Simulation summary

LDA predicts that tetragonal Mg3CdZr4Zn4 (space group I4mm) (remark: doubtful: it includes the strain energy of another functional's geometry) has a ΔE_mix vs. P4/nmm MgZrZn and P4/nmm CdZrZn of -21.56 meV/atom.